Simulation summary

1. C₁₄H₉Cu₂N₅S₂ in P1̄, #2: r2SCAN+SOC r2SCAN band gap with spin-orbit coupling 1.22 eV
2. AlHg₂NaF₈ in C2/m, #12: r2SCAN+SOC r2SCAN band gap with spin-orbit coupling 2.68 eV
3. CuRb₂As in Cmcm, #63: r2SCAN+SOC r2SCAN band gap with spin-orbit coupling 1.39 eV
4. C3H4N2S in Pbca: r2SCAN+SOC r2SCAN band gap with spin-orbit coupling 3.47 eV
5. C₁₈H₁₁BF₂N₂O₂ in P2₁, #4: r2SCAN+SOC r2SCAN band gap with spin-orbit coupling 1.85 eV
6. magnesium tetrahydroborate (Mg(BH₄)₂) in F222, #22: r2SCAN+SOC r2SCAN band gap with spin-orbit coupling 7.37 eV
7. In₃SbTe₆ in P2₁/m, #11: r2SCAN+SOC r2SCAN band gap with spin-orbit coupling 0.17 eV
8. C₂H₈NCl in P2₁/m, #11: r2SCAN+SOC r2SCAN band gap with spin-orbit coupling 6.26 eV
9. PaYCa₂Sb₄ in P2/m, #10: r2SCAN+SOC r2SCAN band gap with spin-orbit coupling 0.28 eV
10. C₁₀H₅FO₃ in P1̄, #2: r2SCAN+SOC r2SCAN band gap with spin-orbit coupling 2.15 eV
11. Ag₂TeSeS₂ in Cmc2₁, #36: r2SCAN+SOC r2SCAN band gap with spin-orbit coupling 1.30 eV
12. C₂₆H₃₁NO₄ in P1, #1: r2SCAN+SOC r2SCAN band gap with spin-orbit coupling 3.64 eV
13. C₅H₈N₂O₅ in P1̄, #2: r2SCAN+SOC r2SCAN band gap with spin-orbit coupling 4.79 eV
14. PS₂ in P2₁, #4: r2SCAN+SOC r2SCAN band gap with spin-orbit coupling 1.69 eV
15. bismuth metasilicate (Bi₂SiO₅) in C2/c, #15: r2SCAN+SOC r2SCAN band gap with spin-orbit coupling 2.99 eV
16. Ba₂OI₂ in Ibam, #72: r2SCAN+SOC r2SCAN band gap with spin-orbit coupling 3.16 eV
17. TiLuO₃Br in C2/m, #12: r2SCAN+SOC r2SCAN band gap with spin-orbit coupling 3.01 eV
18. Sn₃PS₄Cl₃ in R3, #146: r2SCAN+SOC r2SCAN band gap with spin-orbit coupling 2.54 eV
19. Cs3SbF8 in P63mc: r2SCAN+SOC r2SCAN band gap with spin-orbit coupling 3.72 eV
20. HgAs in R-3m: r2SCAN+SOC r2SCAN band gap with spin-orbit coupling 0.32 eV
21. AcO₄N in Pmmn, #59: r2SCAN+SOC r2SCAN band gap with spin-orbit coupling 2.84 eV
22. MoNa₃N₃ in Cc, #9: r2SCAN+SOC r2SCAN band gap with spin-orbit coupling 1.86 eV
23. LiMg2InTe4 in I-42m: r2SCAN+SOC r2SCAN band gap with spin-orbit coupling 2.04 eV
24. Ba₃Na₃Sb₂As in P6̄2m, #189: r2SCAN+SOC r2SCAN band gap with spin-orbit coupling 1.03 eV
25. CdRb₂GeBr₆ in R3̄, #148: r2SCAN+SOC r2SCAN band gap with spin-orbit coupling 1.75 eV
26. lithium yttrium borohydride (LiY(BH₄)₄) in P4̄2m, #111: r2SCAN+SOC r2SCAN band gap with spin-orbit coupling 6.05 eV
27. AlRb₃Sb₂ in Ibam, #72: r2SCAN+SOC r2SCAN band gap with spin-orbit coupling 0.99 eV
28. In₂PbK₂O₆ in C2/m, #12: r2SCAN+SOC r2SCAN band gap with spin-orbit coupling 2.22 eV
29. ScHTe in P6̄m2, #187: r2SCAN+SOC r2SCAN band gap with spin-orbit coupling 0.78 eV
30. glaserite-type K3Na(SeO4)2 in P-3m1: r2SCAN+SOC r2SCAN band gap with spin-orbit coupling 4.70 eV
31. ordered TlI₀.₂₅Cl₀.₇₅ in Cmmm, #65: r2SCAN+SOC r2SCAN band gap with spin-orbit coupling 1.92 eV
32. ThCe₃O₈ in Pm3̄m, #221: r2SCAN+SOC r2SCAN band gap with spin-orbit coupling 1.80 eV